K2NiF4-type La₂NiO₄ was studied in r2SCAN, where its share of the equilibrium shape on {001} equals 6.6 %.

Within r2SCAN, orthorhombic C1 Ge1 Ta3 (space group Cmcm, orthorhombic) is found to have a volume of 14.5 Å³ per atom.

Within r2SCAN, double perovskite barium nickel tungstate is found to have a density of 7.75 g/cm³, an energy above competing phases of -30 meV/atom and a cohesive energy of 6.00 eV/atom.

Within r2SCAN+rVV10, rhombohedral B1 Y1 (space group R-3m, rhombohedral) is found to have a barrier to sliding of 1.91 meV/Å² and a barrier to sliding, at the harder gap if there are two of 1.91 meV/Å².